DFT results

Q: What does GGA-PBEsol give for IrAl(110) / SiO2(0001) α-quartz (O-terminated) coincidence interface containing interstitial H (interfacial solute density of one atom per 1.27 nm², 10:6 surface cells in coincidence at 0°, SiO2 side strained by 1.4% and -0.6%) (remark: not checked against measurements; an idealized interface, with no sites tried inside the SiO2; the partner has distorted)?
A: The ΔE_seg for the preferred segregation site, vs an interstitial site in bulk IrAl (<0 = bound) is -2.48 eV.

Task: estimate the r²SCAN result for IrAl (CsCl prototype), Σ3 (112)[1-10] symmetric tilt GB, N interstitial (most stable interstitial segregation site, A = 0.88 nm² per solute atom) (remark: not checked against measurements).
Answer: segregation energy, E_seg, with the solute at an interstitial site in bulk IrAl as reference (negative for attraction) -1.93 eV